DFT results

- tetragonal CdK$_2$S$_4$Sn (100) surface (I$\bar{4}$, #82), 14.5 Å film: r2SCAN calculated direct gap E$_g$,dir 2.272 eV
- orthorhombic yttrium indium oxide (001) surface (Pnma, #62), 5.5 Å film: LDA calculated direct gap E$_g$,dir 1.993 eV
- trigonal BiBr$_6$HgRb (11$\bar{2}$0) surface (P312, #149), 3.7 Å film: LDA calculated direct gap E$_g$,dir 2.813 eV
- monoclinic ordered Zr$_{0.6}$Ti$_{0.4}$S$_2$ (C2/m, #12): MS1 calculated direct gap E$_g$,dir 0.734 eV
- orthorhombic diphosphorus trisulfide (Pmn2$_1$, #31), two-dimensional crystal, 1 layer: r2SCAN calculated direct gap E$_g$,dir 2.981 eV
- Sn3S2Se4 (C2/m), sheet, 1 layer: HSE06@PBE calculated direct gap E$_g$,dir 1.618 eV
- alpha-cesium perrhenate (001) surface (I4$_1$/amd, #141), 7.3 Å film: HSE06@PBE calculated direct gap E$_g$,dir 6.034 eV
- monoclinic CFSr (C2/m, #12): HSE06 calculated direct gap E$_g$,dir 5.211 eV